First-principles data

formula	space group	case	functional	remark	diffusion activation energy at constant vacancy concentration [eV]
TaSi2 (tantalum disilicide)	P6222	Re diffusion via vacancies, on the Ta sublattice, in a pair with one Ta vacancy	r²SCAN	this method missed its lab check; an upper bound	5.59